Q: What does Meep, on r2SCAN+rVV10 with the gap of HSE06 give for Sn₃GeTe₄ (R3m, #160)?
A: The wire-grid extinction ratio at 248 nm is 13.8 dB and the wire-grid transmittance at 248 nm is 41 %.

Q: What does r2SCAN+U give for Li₅VSi₂O₈ (P2₁, #4)?
A: The shear modulus is 40 GPa and the Young's modulus is 103 GPa.

Q: What does r2SCAN meta-GGA give for ScTe₅(041) surface (Cmcm, #63)?
A: The work function is 5.0 eV.

Q: What does r2SCAN meta-GGA give for Nb₂InC MAX phase(10-10) surface?
A: The surface energy is 1.8 J/m2.